GaAgSSe (P1, triclinic) (P1 order with 67% unlike pairs) was studied in r²SCAN (remark: doubtful: it includes the strain energy of another functional's geometry), where its relative energy E_rel (reference: I212121 ordering) equals -1.118 meV per atom.